Computed values

Calculations on IrLaSi₃ (space group I4mm, #107) with r2SCAN meta-GGA yield a bulk modulus B of 129 GPa.
With r2SCAN+rVV10, we obtain for ThSiTe (space group I4/mmm, #139) a bulk modulus B of 81 GPa.
With r2SCAN meta-GGA, we obtain for WZr₅Ba₂₄O₃₆ (space group P3̄, #147) a bulk modulus B of 84 GPa.
Calculations on IrBa₆ (space group Pnma, #62) with r2SCAN meta-GGA yield a bulk modulus B of 9 GPa.
Calculations on HfMoTc2 (space group Fm-3m) with r2SCAN meta-GGA yield a bulk modulus B of 247 GPa.
Calculations on BeGdCsTe₃ (space group Cmcm, #63) with r2SCAN meta-GGA yield a bulk modulus B of 21 GPa.
Calculations on Li4CaP2 (space group R-3m) with r2SCAN meta-GGA yield a bulk modulus B of 47 GPa.
With r2SCAN meta-GGA, we obtain for Ca3Mg (space group P4/mmm) a bulk modulus B of 21 GPa.